Computed values

| Crystal | System | Method | Remark | Result |
|---|---|---|---|---|
| In2O3 (Ia-3) with Pb on 1.56% of the In sites (4.8×10²⁰ cm⁻³) | periodic array of neutral dopants, site beside 6 O, at the undoped r2SCAN lattice, site symmetry 2 | r²SCAN | the same calculation in HSE06 missed its lab check; another form is close in energy, and other methods may prefer it | spin-orbit correction to the optical effective mass m*_opt in a rigid-band model of the pristine host at equal electron density 0.0 % |
| 2H-MoSe2 (P63/mmc) with P on 1% of the Se sites (3.2×10²⁰ cm⁻³) | bulk layered crystal, periodic array of neutral dopants, at the undoped r2SCAN+rVV10 lattice | r2SCAN on r2SCAN+rVV10 geometries | the same calculation in HSE06 missed its lab check | spin-orbit-induced change in the Drude effective mass of the dopant-free host with the same number of holes in rigid bands -1 % |
| 2H-WSe2 (space group P63/mmc) with Zr replacing 4.17% of the W atoms (6.7×10²⁰ cm⁻³) | layered crystal in bulk form, ordered neutral dopants, lattice vectors from the r2SCAN+rVV10-relaxed undoped crystal | r2SCAN on r2SCAN+rVV10 geometries | the same calculation in HSE06 missed its lab check | spin-orbit-induced change in the Drude effective mass of the dopant-free host with the same number of holes in rigid bands 2 % |